Computed values

The recoil ejection of Br from the surface of initially bare Cu(110), then modified (added Br: 2.8 per nm²) (kick along the outward normal to the Br atom, which has 2 Br-Cu bonds to the surface and is outermost, 0.72 nm² cell at 0 K, one trajectory after a recoil of 3.941 eV) was studied in r2SCAN molecular dynamics, where its maximum restoring force on the Br atom equals 1.96 eV/Å, its upward displacement of the Br atom at maximum force equals 0.69 angstrom, its θ_exit (from the surface normal, as the Br comes clear) equals 3 deg, its lateral kinetic energy of the Br atom as it clears the surface equals 0.00 eV, its total kinetic energy of the slab atoms at the moment the Br comes clear equals 0.17 eV and its maximum substrate atom displacement at the moment of Br escape equals 0.22 angstrom.
A Ga atom (bonded to 4 O; 3.41 Å from the defect) at interstitial H (charge +1; as a hydroxyl; nearest metals Zn at 2.6 Å, In at 2.6 Å, In at 2.7 Å, Zn at 2.9 Å and Ga at 3.2 Å) in amorphous phase of InGaZnO₄ (270 K/ps quench) was studied in r2SCAN (remark: not checked against measurements; a learned potential made the glass; includes a lasting rearrangement of the glass; without the cell's charged background, about 0.2 eV higher per unit of positive charge; with the core hole its sign may differ), where its initial-state Ga 1s binding energy relative to the average for gallium in the defect-free film equals 0.17 eV and its defect-induced initial-state shift in the Ga 1s binding energy of the same atom equals 0.08 eV.
Within HSE06, a La–La defect pair (La_Zr–La_Zr) in monoclinic ZrO₂ (charge -1, spin 1/2, about C1 symmetry, nucleus: Zr with 7 O at 2.05 to 2.27 Å, 2.18 Å from the atom with the most spin) (remark: this charge is never the stable one) is found to have a quadrupole interaction constant eQV_zz/h for zirconium-91 of 27.8 MHz, a η_Q of 0.89, an integrated spin magnetization in the atom's Voronoi volume of -0.013 electrons, a s-orbital spin population in the atom's PAW sphere of -0.002 electrons, a p-projected spin magnetization within the atom's PAW sphere of -0.001 electrons and a d-projected spin magnetization within the atom's PAW sphere of -0.011 electrons.
fluorine interstitial near the heterointerface of an amorphous Al₂O₃ film on amorphous InGaZn₄O₇ (interface 1, 7.0 Å inside the a-InGaZn₄O₇, the +1 charge state binding to 1 In and 1 Zn, the -1 state to 1 In and 1 Zn) was studied in TASK (remark: one site in one model; involves a charge at which the stack's own anions bond to each other; the same calculation in HSE06 missed its lab check), where its effective electron correlation energy, U_eff, of the defect in charge state 0 equals -0.17 eV.
the gas-phase dissociative electron attachment e⁻ + Zr(MeCp)(OMe) → Zr(OMe)⁻ + MeCp was studied in CCSD(T)//ωB97X-D3(BJ) (remark: not checked against measurements), where its minimum energy thermochemically required for the reaction at 0 K equals 4.09 eV.
Within PBEsol ΔSCF on r2SCAN+rVV10 geometries, an O atom (in CHO2; bonded to C, and to 2 La of the surface) of reacted HCOOH (split into CHO2 (on La) and H (on O)) on La₂O₃(0001) (hexagonal phase, clean surface) (surface coverage 0.83 nm⁻²) (remark: not checked against measurements; other products may be lower; a little less sure, as it converged slowly) is found to have a ΔBE(O 1s) vs. O bonded to C in HCOOH(g) of -2.59 eV.
An O atom (bonded to 2 In, 1 Ga and 1 Zn; 2.28 Å from the defect) at interstitial H (charge -1; as a hydroxyl; nearest metals Zn at 2.5 Å, Zn at 2.8 Å, In at 2.8 Å, In at 2.8 Å and Zn at 2.8 Å) in amorphous multicomponent oxide with In, Ga and Zn cations in a mole ratio of 5:1:3 was studied in LAK on r2SCAN geometries (remark: such values missed their lab check; a learned potential made the glass; it may ionize in a larger cell; metals trap two of the electrons, and in HSE06 such forms are almost never as stable as charge +1; includes a lasting rearrangement of the glass), where its C_Q(¹⁷O) equals -1.47 MHz.
Within ωB97M-V/SMD//B3LYP-D4 with no outer waters, the aqueous conversion of [Ce(C2HO4)(H2O)8]³⁺ (capped square antiprismatic, singlet, ligand bound by 1 carboxyl O, protonated at carboxyl O) to [Ce(C2HO4)(H2O)7]³⁺ (capped square antiprismatic, singlet, ligand bound by 2 carboxyl O, protonated at carboxyl O) (balanced by liquid water; ligand, in any protonation state: oxalate) (remark: not checked against measurements) is found to have a change in standard Gibbs free energy at 25 °C of -20.4 kJ/mol.
Within r2SCAN, an N dangling bond (backed by three Ga) with added H near the interface of HfO2 on GaN(0001) (1.2 Å into the GaN from interface 2, the N face, (000-1), of GaN against HfO2) (remark: one site in one model; a lower structure may be missing; not checked against measurements) is found to have a reaction energy ΔE of passivation by atom exchange with H₂ molecules, for a Fermi level in the middle of the GaN band gap (ΔE < 0 if exothermic) of -1.30 eV.
Within r2SCAN, a Si dangling bond (backed by two Si and one Ge) near the interface of HfO2/SiO2 on Si0.75Ge0.25(001) strained to Si (0.4 Å into the Si0.75Ge0.25 from interface 1, the upper (001) face of Si0.75Ge0.25 against SiO2, total charge 0, reaction: Si-H + H2O → Si-OH + H2) (remark: one path at one site in one model; more than one step, with one saddle converged; the products have a lower arrangement; not checked against measurements) is found to have a reverse reaction barrier of 1.47 eV.
An O atom (bonded to 2 In and 1 Ga at 1.83 to 2.22 Å) in amorphous In-Ga oxide (In:Ga = 1:2) (defect-free, quenched sample 3) was studied in LAK on r2SCAN geometries (remark: such values missed their lab check; a learned potential made the glass), where its C_Q(¹⁷O) equals 5.13 MHz.
Within PBE0-D3(BJ)//ωB97X-D3(BJ), the gas-phase dissociative electron attachment e⁻ + ScCl2(NMe2) → ScCl(NMe2)⁻ + Cl (remark: not checked against measurements) is found to have a minimum energy thermochemically required for the reaction at 0 K of 4.53 eV.